With GGA-PBEsol, we obtain for BaCd₂Pb₂ (space group I4/mmm) a volume of 30.4 Å³ per atom.